First-principles data

Compound	Space group	System	Functional	Remark	Result
4H-SiC	P6₃mc	Ru-on-Si substitution, 4H polytype, charge +1, spin 1/2, on the hexagonal site of Si, about C1 symmetry, nucleus: Si with 4 C at 1.87 to 1.91 Å, 3.11 Å from the atom with the most spin	HSE06 hybrid DFT	sensitive to the k-mesh	net spin on the atom (in its Voronoi cell) 0.011 electrons; net s spin on the atom (in its PAW sphere) 0.002 electrons; net p spin on the atom (in its PAW sphere) 0.006 electrons; net d spin on the atom (in its PAW sphere) 0.001 electrons
ferroelectric orthorhombic HfO₂	-	Zr-on-Hf substitution paired with an O vacancy, charge +1, spin 1/2, on the O site with 3 Hf at a mean 2.10 Å, about C1 symmetry, nucleus: O with 4 Hf at 2.09 to 2.34 Å, 4.46 Å from the atom with the most spin	r2SCAN on HSE06 geometries	the electron may be partly the host's own	net spin on the atom (in its Voronoi cell) 0.063 electrons